Calculations on Fe3RhO6 (Cm) with r2SCAN+U yield a bulk elastic modulus of 164 GPa.